Simulation summary

* Al-site Mo at the coincidence interface of RuAl(110) on O-terminated α-quartz SiO₂(0001), areal solute density 1/1.26 nm⁻², commensurate 10:6 surface cells, θ = 0°, ε(SiO₂) = 1.1%, -1%: r²SCAN (remark: not checked against measurements; an idealized interface, with no sites tried inside the SiO2; the partner has distorted; may not be fully relaxed; the host has moments that may be an artifact; the interface was relaxed in a higher electronic state) segregation energy from a substitutional site in bulk RuAl (negative if bound) (most stable site) 0.49 eV